First-principles data

Within HSE06 on r2SCAN geometries, an In atom (bonded to 5 O at 2.11 to 2.22 Å) in amorphous In-Ga-Zn oxide (In:Ga:Zn = 1:4:1) (defect-free, quenched sample 7) (remark: such values missed their lab check, which had only other elements; a learned potential made the glass) is found to have a C_Q (e²qQ/h) of ¹¹⁵In of 279 MHz.
An In atom (bonded to 6 O at 2.10 to 2.37 Å) in amorphous In-Ga-Zn-O (In:Ga:Zn = 4:1:1) (undefected host, quenched structure no. 6) was studied in r2SCAN (remark: such values missed their lab check, which had only other elements; a learned potential made the glass), where its C_Q (e²qQ/h) of ¹¹⁵In equals 211 MHz and its electric field gradient asymmetry parameter equals 0.32.
An In atom (bonded to 5 O; 3.28 Å from the defect) at an O vacancy with one H 2.7 Å away (charge -1; as H on metal; the missing O was bonded to 2 In and 1 Zn; the metals nearest to the vacant site are Zn at 1.7 Å, In at 1.7 Å, In at 2.3 Å, Zn at 3.2 Å and In at 3.3 Å) in amorphous InGaZnO4 of low density (5.53 g/cm³) was studied in HSE06 on r2SCAN geometries (remark: such values missed their lab check, which had only other elements; a learned potential made the glass; metals trap two of the electrons, and in HSE06 such forms are almost never as stable as charge +1), where its C_Q (e²qQ/h) of ¹¹⁵In equals -430 MHz.
Within r2SCAN, an In atom (bonded to 6 O at 2.05 to 2.45 Å) in amorphous In-Ga-Zn-O (In:Ga:Zn = 3:1:1) (undefected host, quenched structure no. 5) (remark: such values missed their lab check, which had only other elements; a learned potential made the glass) is found to have a C_Q (e²qQ/h) of ¹¹⁵In of -397 MHz and an electric field gradient asymmetry parameter of 0.14.
An In atom (bonded to 6 O; 3.81 Å from the defect) at an O vacancy holding two H (charge 0; as two H on metals; the missing O was bonded to 2 In and 2 Ga; nearest metals In at 1.9 Å, Ga at 2.1 Å, In at 2.1 Å, Ga at 2.9 Å and Ga at 3.4 Å) in amorphous indium gallium oxide with an atomic In:Ga ratio of 2:1 was studied in r2SCAN (remark: such values missed their lab check, which had only other elements; a learned potential made the glass; includes a lasting rearrangement of the glass), where its C_Q (e²qQ/h) of ¹¹⁵In equals 125 MHz and its electric field gradient asymmetry parameter equals 0.73.
An In atom (with a share of the trapped electrons; neighbours O at 2.13, 2.14 and 2.24 Å; nearest metal In at 2.78 Å; 1.3 Å from the defect) at an O vacancy with one H 2.3 Å away (charge -1; as H on metal; the missing O was bonded to 3 In; the metals nearest to the vacant site are In at 1.3 Å, In at 2.0 Å, In at 2.5 Å, In at 3.7 Å and In at 3.8 Å) in amorphous indium gallium oxide with an atomic In:Ga ratio of 3:1 was studied in LAK on r2SCAN geometries (remark: such values missed their lab check, which had only other elements; a learned potential made the glass; the structure isn't a minimum in HSE06; it may ionize in a larger cell; metals trap two of the electrons, and in HSE06 such forms are almost never as stable as charge +1), where its C_Q (e²qQ/h) of ¹¹⁵In equals 271 MHz and its electric field gradient asymmetry parameter equals 0.67.
Within r2SCAN, an In atom (bonded to 6 O; 3.91 Å from the defect) at two interstitial H from a split H2 (charge 0; as one H on metal and a hydroxyl; the metals nearest to either H are Zn at 1.8 Å, In at 2.0 Å, Zn at 2.5 Å, In at 2.6 Å and In at 2.6 Å) in amorphous In-Zn oxide (In:Zn = 2:1) (remark: such values missed their lab check, which had only other elements; a learned potential made the glass) is found to have a C_Q (e²qQ/h) of ¹¹⁵In of 218 MHz and an electric field gradient asymmetry parameter of 0.57.
An In atom (bonded to 6 O at 2.07 to 2.45 Å) in amorphous In-Ga-Zn oxide (In:Ga:Zn = 2:1:2) (defect-free, quenched sample 7) was studied in HSE06 on r2SCAN geometries (remark: such values missed their lab check, which had only other elements; a learned potential made the glass), where its C_Q (e²qQ/h) of ¹¹⁵In equals -353 MHz.
Within HSE06 on r2SCAN geometries, an In atom (bonded to 5 O at 2.09 to 2.22 Å) (the higher in coupling of 2 such) in amorphous indium zinc oxide with an atomic In:Zn ratio of 5:1 (undefected host, quenched structure no. 6) (remark: such values missed their lab check, which had only other elements; a learned potential made the glass) is found to have a C_Q (e²qQ/h) of ¹¹⁵In of 253 MHz.
An In atom (bonded to 6 O; 3.57 Å from the defect) at an O vacancy holding one H (charge +1; as H on metal; the missing O was bonded to 2 Ga; nearest metals Ga at 1.8 Å, Ga at 2.0 Å, Ga at 2.7 Å, In at 3.3 Å and In at 3.6 Å) in amorphous In-Ga oxide (In:Ga = 1:2) was studied in LAK on r2SCAN geometries (remark: such values missed their lab check, which had only other elements; a learned potential made the glass), where its C_Q (e²qQ/h) of ¹¹⁵In equals 222 MHz.
An In atom (bonded to 4 O; 3.90 Å from the defect) at an O vacancy (charge 0; the missing O was bonded to 3 In; nearest metals In at 1.9 Å, In at 2.0 Å, In at 2.6 Å, Ga at 2.7 Å and Ga at 3.2 Å) in amorphous In-Ga-Zn-O (In:Ga:Zn = 2:1:3) was studied in r2SCAN (remark: such values missed their lab check, which had only other elements; a learned potential made the glass), where its C_Q (e²qQ/h) of ¹¹⁵In equals -118 MHz and its electric field gradient asymmetry parameter equals 0.65.
An In atom (with a share of the trapped electrons; neighbours O at 2.15, 2.22, 2.25 and 2.49 Å; nearest metal Zn at 2.61 Å; 2.44 Å from the defect) at an O vacancy holding one H (charge -1; as H on metal; the missing O was bonded to 2 In and 2 Zn; nearest metals Zn at 1.8 Å, In at 2.3 Å, In at 2.4 Å, Zn at 2.7 Å and Zn at 3.6 Å) in amorphous indium zinc oxide with an atomic In:Zn ratio of 1:5 was studied in LAK on r2SCAN geometries (remark: such values missed their lab check, which had only other elements; a learned potential made the glass; it may ionize in a larger cell; metals trap two of the electrons, and in HSE06 such forms are almost never as stable as charge +1), where its C_Q (e²qQ/h) of ¹¹⁵In equals -339 MHz and its electric field gradient asymmetry parameter equals 0.59.
An In atom (bonded to 5 O; 2.84 Å from the defect) at an O vacancy (charge 0; the missing O was bonded to 3 In and 1 Zn; nearest metals Zn at 1.7 Å, In at 2.0 Å, In at 2.2 Å, In at 2.8 Å and Zn at 3.0 Å) in amorphous In-Ga-Zn-O (In:Ga:Zn = 5:1:3) was studied in HSE06 on r2SCAN geometries (remark: such values missed their lab check, which had only other elements; a learned potential made the glass; it may ionize in a larger cell), where its C_Q (e²qQ/h) of ¹¹⁵In equals -326 MHz.
Within LAK on r2SCAN geometries, an In atom (bonded to 5 O; 3.64 Å from the defect) at an O vacancy (charge +2; the missing O was bonded to 3 In and 1 Ga; nearest metals In at 2.0 Å, In at 2.1 Å, Ga at 2.3 Å, In at 2.5 Å and Ga at 3.3 Å) in amorphous indium gallium oxide with an atomic In:Ga ratio of 1:1 (remark: such values missed their lab check, which had only other elements; a learned potential made the glass) is found to have a C_Q (e²qQ/h) of ¹¹⁵In of -171 MHz.
Within LAK on r2SCAN geometries, an In atom (with a share of the trapped electrons; neighbours O at 2.14, 2.15 and 2.21 Å; nearest metal Zn at 2.75 Å; 3.14 Å from the defect) at interstitial H (charge -1; as a hydroxyl; nearest metals Zn at 2.5 Å, Zn at 2.7 Å, In at 2.8 Å, In at 2.8 Å and In at 3.0 Å) in amorphous indium zinc oxide with an atomic In:Zn ratio of 1:1 (remark: such values missed their lab check, which had only other elements; a learned potential made the glass; it may ionize in a larger cell; metals trap two of the electrons, and in HSE06 such forms are almost never as stable as charge +1) is found to have a C_Q (e²qQ/h) of ¹¹⁵In of 308 MHz and an electric field gradient asymmetry parameter of 0.83.
Within HSE06 on r2SCAN geometries, an In atom (bonded to 6 O at 2.07 to 2.29 Å) in amorphous In-Ga-Zn-O (In:Ga:Zn = 10:1:1) (undefected host, quenched structure no. 6) (remark: such values missed their lab check, which had only other elements; a learned potential made the glass) is found to have a C_Q (e²qQ/h) of ¹¹⁵In of -168 MHz.
Within LAK on r2SCAN geometries, an In atom (bonded to 5 O and 2 H; to 6 O without the defect; 2.02 Å from the defect) at an O vacancy holding two H (charge 0; as two H on metals; the missing O was bonded to 4 In; nearest metals In at 2.0 Å, In at 2.2 Å, In at 2.3 Å, In at 2.4 Å and In at 3.3 Å) in amorphous In2O3 (remark: such values missed their lab check, which had only other elements; a learned potential made the glass) is found to have a C_Q (e²qQ/h) of ¹¹⁵In of -94 MHz.
An In atom (neighbours O at 2.07, 2.10, 2.17 and 2.21 Å; H at 1.82 Å; nearest metal Zn at 3.13 Å; 1.82 Å from the defect) at an O vacancy holding two H (charge 0; as two H on metals; the missing O was bonded to 1 In and 3 Zn; nearest metals In at 2.0 Å, Zn at 2.1 Å, Zn at 2.1 Å, Zn at 2.3 Å and In at 3.3 Å) in amorphous indium zinc oxide with an atomic In:Zn ratio of 1:3 was studied in r2SCAN (remark: such values missed their lab check, which had only other elements; a learned potential made the glass; the sign means little, as η is near 1), where its C_Q (e²qQ/h) of ¹¹⁵In equals -177 MHz and its electric field gradient asymmetry parameter equals 0.99.
Within LAK on r2SCAN geometries, an In atom (bonded to 5 O; to 6 O without the defect; 2.56 Å from the defect) at an O vacancy (charge 0; the missing O was bonded to 2 In and 2 Zn; nearest metals Zn at 1.5 Å, Zn at 1.6 Å, In at 2.3 Å, In at 2.6 Å and Zn at 2.9 Å) in amorphous In-Zn oxide (In:Zn = 1:2) (remark: such values missed their lab check, which had only other elements; a learned potential made the glass; the sign means little, as η is near 1) is found to have a C_Q (e²qQ/h) of ¹¹⁵In of 158 MHz.
Within r2SCAN, an In atom (bonded to 5 O; 2.58 Å from the defect) at an O vacancy (charge +2; the missing O was bonded to 3 In; nearest metals In at 2.5 Å, In at 2.6 Å, In at 3.0 Å, Zn at 3.2 Å and Zn at 3.4 Å) in amorphous In-Ga-Zn-O (In:Ga:Zn = 3:1:2) (remark: such values missed their lab check, which had only other elements; a learned potential made the glass) is found to have a C_Q (e²qQ/h) of ¹¹⁵In of -190 MHz and an electric field gradient asymmetry parameter of 0.51.
An In atom (bonded to 5 O at 2.09 to 2.19 Å) in amorphous In-Ga-Zn-O (In:Ga:Zn = 5:1:6) (undefected host, quenched structure no. 5) was studied in HSE06 on r2SCAN geometries (remark: such values missed their lab check, which had only other elements; a learned potential made the glass), where its C_Q (e²qQ/h) of ¹¹⁵In equals 155 MHz.
An In atom (bonded to 5 O at 2.06 to 2.32 Å) (the lower in coupling of 2 such) in amorphous In-Ga-Zn-O (In:Ga:Zn = 3:2:1) (undefected host, quenched structure no. 7) was studied in r2SCAN (remark: such values missed their lab check, which had only other elements; a learned potential made the glass), where its C_Q (e²qQ/h) of ¹¹⁵In equals -344 MHz and its electric field gradient asymmetry parameter equals 0.71.
Within HSE06 on r2SCAN geometries, an In atom (with a share of the trapped electrons; neighbours O at 2.09, 2.11 and 2.25 Å; nearest metal Zn at 2.56 Å; 2.18 Å from the defect) at an O vacancy holding one H (charge -1; as H on metal; the missing O was bonded to 2 In, 1 Ga and 1 Zn; nearest metals Ga at 2.1 Å, In at 2.2 Å, Zn at 2.2 Å, In at 2.4 Å and Zn at 3.2 Å) in amorphous In-Ga-Zn-O (In:Ga:Zn = 1:3:2) (remark: such values missed their lab check, which had only other elements; a learned potential made the glass; it may ionize in a larger cell; metals trap two of the electrons, and in HSE06 such forms are almost never as stable as charge +1) is found to have a C_Q (e²qQ/h) of ¹¹⁵In of -375 MHz and an electric field gradient asymmetry parameter of 0.73.
Within LAK on r2SCAN geometries, an In atom (bonded to 5 O; to 6 O without the defect; 2.55 Å from the defect) at an O vacancy holding two H (charge +2; as one H on metal and a hydroxyl; the missing O was bonded to 1 In and 2 Ga; nearest metals Ga at 1.8 Å, Ga at 1.9 Å, In at 2.5 Å, Ga at 3.2 Å and Ga at 3.6 Å) in amorphous indium gallium oxide with an atomic In:Ga ratio of 1:5 (remark: such values missed their lab check, which had only other elements; a learned potential made the glass; the sign means little, as η is near 1) is found to have a C_Q (e²qQ/h) of ¹¹⁵In of 307 MHz.
An In atom (bonded to 5 O; 2.78 Å from the defect) at an O vacancy with one H 2.7 Å away (charge -1; as H on metal; the missing O was bonded to 1 In, 1 Ga and 1 Zn; the metals nearest to the vacant site are Zn at 1.8 Å, In at 1.8 Å, In at 2.8 Å, In at 2.9 Å and Ga at 3.1 Å) in amorphous In-Ga-Zn-O (In:Ga:Zn = 4:2:3) was studied in r2SCAN (remark: such values missed their lab check, which had only other elements; a learned potential made the glass; metals trap two of the electrons, and in HSE06 such forms are almost never as stable as charge +1), where its C_Q (e²qQ/h) of ¹¹⁵In equals 352 MHz and its electric field gradient asymmetry parameter equals 0.27.
Within HSE06 on r2SCAN geometries, an In atom (bonded to 5 O at 2.09 to 2.17 Å) in amorphous In-Ga-Zn-O (In:Ga:Zn = 2:3:1) (undefected host, quenched structure no. 8) (remark: such values missed their lab check, which had only other elements; a learned potential made the glass) is found to have a C_Q (e²qQ/h) of ¹¹⁵In of 129 MHz.